When La3Pd3Bi4 [I-43d, no. 220] is calculated with r2SCAN+rVV10, the shear modulus G is 23 GPa and the Young's modulus is 61 GPa.
When CaCu2O4 [I41/a, no. 88] is calculated with r2SCAN+U+rVV10, the enthalpy of formation is -1.5 eV atom⁻¹.
When TlHf2S4 [Pnma, no. 62] is calculated with r2SCAN, the shear modulus G is 37 GPa and the Young's modulus is 95 GPa.
When ordered In0.625Ga0.375N [P-4, no. 81] is calculated with r2SCAN, the cell volume per atom is 14 Å3/atom.
When Ca4HfO6 [R-3c] (no spin) is calculated with r2SCAN+U+rVV10, the enthalpy of formation is -3.4 eV atom⁻¹.
We ran r2SCAN+rVV10 on the LiOH·H2O(011) surface [C2221, no. 20] and found that its surface energy γ is 0.5 J/m2.
We ran HSE06 on Li2RhSb [F-43m, no. 216] and found that its calculated band gap Eg is 0.0 eV.
When Ag3SiO4 [R3c, no. 161] is calculated with HSE06, the calculated density is 6.47 g/cm³ and the energy above the lowest-energy combination of other phases is 113 meV/atom.
We ran the RPA on parting layers (on PBEsol's orbitals, with r2SCAN+D4's spacing and relaxation) on BiScO2(OH)2 [Cm, no. 8] and found that its RPA exfoliation energy is 48.3 meV Å⁻².
When Fe28Ga5Te8 [P4/m] is calculated with r2SCAN, the bulk modulus K is 51 GPa.
We ran r2SCAN on zinc metavanadate [Cmce, no. 64] and found that its net magnetic moment μ is 0.0 μB/atom.
We ran r2SCAN on the CsDyTe2(10-14) surface [R-3m, no. 166] and found that its surface energy γ is 0.3 J/m2.
We ran r2SCAN on ZnFe3N4 [P-43m, no. 215] and found that its shear modulus G is 52 GPa and its Young's modulus is 142 GPa.
We ran HSE06 with spin-orbit coupling where it matters, at 300 K on GaSiHS [Pnma, no. 62] and found that its valence-band DOS effective mass md* from HSE06 is 0.85 m_0.
We ran HSE06 on GdMg11FeSi11O36 [P1] and found that its calculated band gap Eg is 3.7 eV.
We ran r2SCAN on the (001) surface of ScTaGe [Pnma] and found that its surface energy γ is 1.9 J/m2.
We ran an optimally tuned hybrid (PBE-based) on ordered MgHf0.5Ti0.5N2 [P2/m, no. 10] and found that its tuned SR EXX fraction is 15.7 % and its spread of the Wannier function used for tuning is 1.80 Å².
We ran r2SCAN on the (111) surface of YCoSi2 [Cmcm] (no spin) and found that its vacuum work function is 4.2 eV.
When chromium(VI) oxide [Ama2, no. 40] is calculated with r2SCAN+rVV10, the shear modulus G is 10 GPa and the Young's modulus is 26 GPa.
When CdZnTe2 [Pna21] is calculated with HSE06, the calculated minimum direct energy gap is 1.92 eV and the calculated electronic band gap Eg with SOC included is 1.62 eV.
When Pb5Ta4O15 [P-3c1, no. 165] is calculated with r2SCAN, the enthalpy of formation is -2.4 eV atom⁻¹.
We ran HSE06 on Sr2PdSe [R-3m, no. 166] and found that its calculated minimum direct energy gap is 0.89 eV and its calculated electronic band gap Eg with SOC included is 0.85 eV.
When ordered RhCd0.125Zn0.875Sb [Fm-3m, no. 225] is calculated with r2SCAN+rVV10, the shear modulus G is 37 GPa and the Young's modulus is 99 GPa.
When Cu2Zn3Br8 [P-4, no. 81] is calculated with r2SCAN+rVV10, the shear modulus G is 9 GPa and the Young's modulus is 23 GPa.
We ran r2SCAN on Mg2InTaO6 [R3, no. 146] (elements: metals) and found that its E_form of the lowest-energy stoichiometric antisite pair is 0.41 eV.
We ran r2SCAN on Sc2ON [P63/mmc, no. 194] and found that its bulk modulus K is 193 GPa.
When PtIn7V7O28(SO4) [P1, no. 1] is calculated with r2SCANh, the cell volume per atom is 13 Å3/atom.
When magnesium aluminum oxide spinel [Fd-3m, no. 227] is calculated with r2SCAN, the calculated density is 3.59 g/cm³, the energy above the lowest-energy combination of other phases is -41 meV/atom and the cohesive energy Ec is 6.15 eV atom⁻¹. As measured, it has a density of 3.6 g/cm³ (spinel, 298 K) and a cohesive energy of 6.101 eV per atom.
We ran r2SCAN+U on CsBiMoO6 [Pnma, no. 62] and found that its cell volume per atom is 17 Å3/atom.
We ran r2SCAN+U on KSr5Mn6O18 [P63/mcm] and found that its shear modulus G is 76 GPa and its Young's modulus is 192 GPa.
We ran r2SCAN on Ba5(AsO4)3F [P63/m, no. 176] and found that its shear modulus G is 29 GPa and its Young's modulus is 75 GPa.
We ran r2SCAN+rVV10 on Hf8Ge8Sb8H [Pmm2, no. 25] (nonmagnetic calculation) and found that its calculated density is 10.02 g/cm³, its cohesive energy Ec is 4.94 eV atom⁻¹ and its DOS at EF is 0.298 per eV per atom.